Simulation summary

We ran optB88-vdW on Ca2Au2Ga3Al [Cm, No. 8] (+1.2% axial strain in the [100] direction) and found that its electronic density of states near the Fermi level (within about 0.2 eV) is 0.301 states/eV per atom. We ran LDA on CuO2F [C2221] and found that its electronic density of states near the Fermi level (within about 0.2 eV) is 0.206 states/eV per atom. We ran r2SCAN+D3(BJ) on W2ReS6 [P-6m2] and found that its electronic density of states near the Fermi level (within about 0.2 eV) is 0.400 states/eV per atom. When Hf [R-3m, No. 166] is calculated with BEEF-vdW, the electronic density of states near the Fermi level (within about 0.2 eV) is 1.043 states/eV per atom and the mean magnitude of the group velocity on the Fermi surface is 3.640 10⁵ m/s. When RuIr8 [I4/mmm, No. 139] (+3% axial strain in the [100] direction) is calculated with PBEsol, the electronic density of states near the Fermi level (within about 0.2 eV) is 0.875 states/eV per atom, the strain energy Es is 22.01 meV atom⁻¹ and the σ_uniaxial (tensile > 0) is 16.07 GPa. When La4PdAg3 [Pmm2, No. 25] ((001) plane strained biaxially by +1.5%) is calculated with PBEsol, the electronic density of states near the Fermi level (within about 0.2 eV) is 0.976 states/eV per atom, the strain energy Es is 2.000 meV atom⁻¹ and the direction-averaged in-plane stress σip (positive for tension) is 0.874 GPa. We ran SOGGA on Ti4IrNi3 [R-3m, No. 166] ((0001) plane strained biaxially by -1.6%) and found that its electronic density of states near the Fermi level (within about 0.2 eV) is 1.151 states/eV per atom, its strain energy Es is 6.452 meV atom⁻¹ and its direction-averaged in-plane stress σip (positive for tension) is -4.685 GPa. We ran HSE06 on Ta4C3 [R-3m, No. 166] (same cell size and shape as Hf4C3) and found that its electronic density of states near the Fermi level (within about 0.2 eV) is 0.225 states/eV per atom. We ran PBEsol on Fe3Mo [Pm-3n, No. 223] and found that its electronic density of states near the Fermi level (within about 0.2 eV) is 0.606 states/eV per atom, its spin polarisation near the Fermi level is -48.85 %, its VRH shear modulus G is 95.16 GPa, its Young's modulus (Voigt–Reuss–Hill average) is 251.7 GPa, its elastic constant C11 is 461.2 GPa and its elastic constant C12 is 123.5 GPa. We ran MN12-L on Ta3Pd [Cmmm] (at 8 GPa) and found that its electronic density of states near the Fermi level (within about 0.2 eV) is 0.877 states/eV per atom and its mean magnitude of the group velocity on the Fermi surface is 4.319 10⁵ m/s. When SrAu2Ga2 [P4/nmm, No. 129] is calculated with BEEF-vdW, the electronic density of states near the Fermi level (within about 0.2 eV) is 0.439 states/eV per atom. When Pd [Fm-3m] (+0.75% biaxial strain in the (111) plane) is calculated with PBEsol, the electronic density of states near the Fermi level (within about 0.2 eV) is 2.231 states/eV per atom, the mean magnitude of the group velocity on the Fermi surface is 2.960 10⁵ m/s, the strain energy Es is 1.360 meV atom⁻¹ and the direction-averaged in-plane stress σip (positive for tension) is 1.993 GPa. When Ba2Pt3CuSn4 [P-4m2, No. 115] is calculated with optB86b-vdW, the electronic density of states near the Fermi level (within about 0.2 eV) is 0.514 states/eV per atom. When Ba3Pb2Ge2 [Immm, No. 71] is calculated with PBEsol, the electronic density of states near the Fermi level (within about 0.2 eV) is 0.586 states/eV per atom. We ran LDA on In3AlSb3P [P3m1, No. 156] and found that its electronic density of states near the Fermi level (within about 0.2 eV) is 0.049 states/eV per atom. We ran rVV10 on SiSTe [P2/m, No. 10] and found that its electronic density of states near the Fermi level (within about 0.2 eV) is 0.217 states/eV per atom. When VSn2S2Se4 [C2/m] is calculated with r2SCAN+rVV10, the electronic density of states near the Fermi level (within about 0.2 eV) is 0.310 states/eV per atom, the spin polarisation near the Fermi level is 86.70 % and the maximum spin magnetic moment on a single atom is 1.323 μ_B. When RuPtNiAl [F-43m] is calculated with HSE06 (remark: doubtful: the average over energy may be far from the value at the Fermi level itself, and can even change the other way), the electronic density of states near the Fermi level (within about 0.2 eV) is 1.080 states/eV per atom. When Pd3IrGe4 [C2/m, No. 12] (same cell size and shape as Co3IrGe4) is calculated with PBEsol, the electronic density of states near the Fermi level (within about 0.2 eV) is 0.334 states/eV per atom. When Sc2Mn2Ga2C [C2/m, No. 12] (under an applied pressure of 5 GPa) is calculated with r²SCAN, the electronic density of states near the Fermi level (within about 0.2 eV) is 0.454 states/eV per atom. We ran HSE06 on Co3Ga [Cmcm] (no spin) and found that its electronic density of states near the Fermi level (within about 0.2 eV) is 0.482 states/eV per atom and its energy relative to the ferromagnetically initialized state is 1103 meV per Co atom. We ran BEEF-vdW on MoRuCoAl [Pmmm, No. 47] (same cell size and shape as TaRuCoAl) and found that its electronic density of states near the Fermi level (within about 0.2 eV) is 0.557 states/eV per atom, its mean magnitude of the group velocity on the Fermi surface is 4.019 10⁵ m/s, its spin polarisation near the Fermi level is 48.10 %, its maximum spin magnetic moment on a single atom is 1.279 μ_B, its magnetocrystalline anisotropy energy (positive for an easy axis) is 0.084 meV atom⁻¹ and its magnetocrystalline anisotropy energy density (positive for an easy axis) is 0.992 MJ/m³. We ran LDA on ordered Zr0.5Ti0.5Se2 [P2/m, No. 10] (-3% uniaxial deformation along [010], cell otherwise fixed) and found that its electronic density of states near the Fermi level (within about 0.2 eV) is 0.264 states/eV per atom, its strain energy Es is 7.288 meV atom⁻¹ and its σ_uniaxial (tensile > 0) is -3.697 GPa. We ran MVS on TaTi2Se6 [C2/m, No. 12] and found that its electronic density of states near the Fermi level (within about 0.2 eV) is 0.401 states/eV per atom. When Ti2ReS3Se3 [Cm] is calculated with rev-vdW-DF2, the electronic density of states near the Fermi level (within about 0.2 eV) is 0.298 states/eV per atom. We ran LDA on Zr3CrSe6 [R-3, No. 148] and found that its electronic density of states near the Fermi level (within about 0.2 eV) is 0.485 states/eV per atom, its spin polarisation near the Fermi level is 3.26 % and its maximum spin magnetic moment on a single atom is 3.109 μ_B. We ran r²SCAN on YScZn6 [P4/mmm, No. 123] and found that its electronic density of states near the Fermi level (within about 0.2 eV) is 0.725 states/eV per atom. We ran LDA on HfTi2SSe5 [P3m1] and found that its electronic density of states near the Fermi level (within about 0.2 eV) is 0.262 states/eV per atom. When PdAgF4 [C2/m, No. 12] is calculated with HSE06, the electronic density of states near the Fermi level (within about 0.2 eV) is 0.106 states/eV per atom, the VRH shear modulus G is 14.04 GPa, the Young's modulus (Voigt–Reuss–Hill average) is 38.50 GPa, the Poisson's ratio (Hill) is 0.371, the aggregate compressional wave velocity VP is 3.627 km s⁻¹ and the polycrystalline transverse sound velocity is 1.644 km s⁻¹. When Fe6InGe [P4/mmm, No. 123] (same cell size and shape as Fe6AlGe) is calculated with r2SCAN+rVV10, the electronic density of states near the Fermi level (within about 0.2 eV) is 0.422 states/eV per atom, the spin polarisation near the Fermi level is 5.11 % and the maximum spin magnetic moment on a single atom is 2.632 μ_B. We ran HSE06 on HfIr5Al4 [P4/mmm, No. 123] and found that its electronic density of states near the Fermi level (within about 0.2 eV) is 0.122 states/eV per atom. When MoP2 [C2/m, No. 12] is calculated with r²SCAN, the electronic density of states near the Fermi level (within about 0.2 eV) is 0.221 states/eV per atom and the total energy with respect to the Cmc21 structure is 35.26 meV atom⁻¹.